Calculated properties

Compound	Symmetry	System	Theory	Remark	Result	expt.
ZrFeNiSi2	I-4m2	-	DFT-r2SCAN	without LO-TO splitting	top zone-centre optical mode 509 1/cm	-
Ba2BiNbO6	R-3	(0001) biaxial strain, ε = +2%	DFT-r2SCAN	-	E_strained − E_unstrained 9.047 meV per atom; average in-plane stress (tensile positive) 4.547 GPa	-
ScIn3BN5	R3m	-	DFT-HSE06	-	calculated smallest direct gap 1.268 eV	-
BaRh2Si	R-3m	-	DFT-HSE06	-	bulk modulus K 77 GPa	-
SrCaPI	R3m	-	HSE12s	-	calculated smallest direct gap 2.561 eV	-
RbLiGa2S4	I-4	(100) biaxial strain, ε = +1%	DD-RSH-CAM	-	calculated energy gap 4.3 eV	-
anatase TiO2	I41/amd	[001], [100] shear strain component = +4.5%	DD-r2SCANH	-	calculated energy gap 3.9 eV	unstrained TiO2 (anatase, I41/amd): band gap = 3.2 eV (bulk)
Fr2NaGaCl5F	I4mm	-	DFT-HSE06	-	calculated energy gap 4.5 eV	-
HfMo2N2	Immm	-	WC	-	electronic DOS in a window of about ±0.2 eV centered on the Fermi energy 0.466 states/eV per atom	-
Eu2Bi3	Immm	-	DFT-r2SCAN	without LO-TO splitting	top zone-centre optical mode 108 1/cm	-
SrMgIn2	Fm-3m	-	MACE-MPA-0 (machine-learned potential)	-	enthalpy of formation -0.3 eV/atom	-
Pd2In3	P-3m1	-	MACE-MPA-0 (machine-learned potential)	-	atomic volume 21 Å3/atom	-